{"formula": "amorphous SiO2 with 4.1×10¹⁴ OH/cm²", "case": "reaction O-H* + (O)2ZrCl2* → (O)3ZrCl* + HCl (later ligand exchange; following O-H* + ZrCl4 → O-ZrCl3* + HCl and then O-H* + O-ZrCl3* → (O)2ZrCl2* + HCl; the grafted Zr is bonded to two O and one OH of the surface), 1.45 nm² slab cell", "xc": "r2SCAN+rVV10", "remark": "one patch of a glass that a learned potential made", "Bader charge of the reacting O atom at the transition state [e]": -1.53, "Bader charge of the reacting H atom at the transition state [e]": 0.36, "Bader charge of the reacting Zr atom at the transition state [e]": 2.59, "Bader charge of the reacting Cl atom at the transition state [e]": -0.33}